At the PBE0-D3(BJ) level, the gas-phase reaction TaCl5(C2H4) → TaCl5 + C2H4 shows a Ta-C distance to the leaving ligand in the reactant of 2.941 Å, a total Wiberg-Mayer bond order to the leaving ligand of 0.23, a Bader charge on the leaving ligand in the reactant of 0.08 e and an electronic dissociation energy to unrelaxed fragments of 62 kJ/mol. At the PBE0-D3(BJ) level, the gas-phase reaction Ta(iBu)F4 → TaF4 + iBu shows a Ta-C distance to the leaving ligand in the reactant of 2.122 Å, a total Wiberg-Mayer bond order to the leaving ligand of 0.94, a relaxed force constant of the bond that breaks of 226 N/m, a Bader charge on the leaving ligand in the reactant of -0.32 e and an electronic dissociation energy to unrelaxed fragments of 359 kJ/mol. According to PBE0-D3(BJ), the gas-phase reaction TaMeF4 → TaF4 + Me has a Ta-C distance to the leaving ligand in the reactant of 2.119 Å, a total Wiberg-Mayer bond order to the leaving ligand of 0.96, a relaxed force constant of the bond that breaks of 241 N/m, a Bader charge on the leaving ligand in the reactant of -0.36 e and an electronic dissociation energy to unrelaxed fragments of 370 kJ/mol.